According to RPBE//rev-vdW-DF2, the reaction Ta((CH3)3CN)(N(CH3)2)3(NH2)* → Ta((CH3)3CN)(N(CH3)2)3* + NH2* on N-terminated ε-TaN(10-11) has an E_a from the adsorbed reactant of 0.42 eV.